{"compound": "orthorhombic BaCeNCl₃", "space_group": "Ima2", "method": "PBE", "largest N–ligand distance in the first coordination shell [angstrom]": 2.119}
{"compound": "monoclinic Ge₃Si₃N₈", "space_group": "Pm", "system": "-2% biaxial strain in the (010) plane", "method": "PBEsol", "largest N–ligand distance in the first coordination shell [angstrom]": 1.842, "relative change in the (010) interplanar spacing [%]": 1.003}